When Cd-substituted CHA-type AlPO4 in the H-form is calculated with PBE-D3, the E_bind(NH3) is 140 kJ/mol, the E_bind(H2O) is 77.6 kJ/mol, the E_bind(PH3) is 85.6 kJ/mol and the pore limiting diameter is 3.0 Å.
When ATS-GaPO4 with incorporated Ge and an H⁺ counterion is calculated with r²SCAN-D4, the E_bind(NH3) is 111 kJ/mol, the E_bind(H2O) is 66.4 kJ/mol and the E_bind(PH3) is 41.6 kJ/mol.